compound & space group & method & absorptive part ε2 of the interband dielectric function averaged from 800 to 2500 nm \\
\hline
Y2Pd3Si2 & C2/m & r2SCAN meta-GGA & 32 \\